Calculated properties

LDA on r2SCAN+rVV10 geometries predicts that an unsupported (001) thin film of β-phase (C2/m) Ga2O3 with a thickness of 6 cation layers (indexed on a 12.2 × 3.0 × 5.8 Å cell, 2×1 cell, with 1 × (O replaced by 2 Cl) on each face per 37 Å² cell) (remark: not checked against measurements) has a surface formation energy (mean of both faces, relative to the crystal and free HCl and H2O at 0 K) of 0.71 J m⁻², an energy relative to the bulk β (C2/m) phase and free HCl and H2O at 0 K of 137.3 meV per cation, a reaction energy relative to the bare film per O replaced by 2 Cl, consuming HCl and releasing H2O (negative if favorable) of -2.299 eV and a vacuum-level difference ΔE_vac between the two sides (absolute value) of 0.00 eV.